[LDA on r2SCAN+rVV10 geometries] bulk tetragonal (P42/nmc) HfO2 (remark: not checked against measurements): E − E(bulk monoclinic P21/c) = 114.6 meV per cation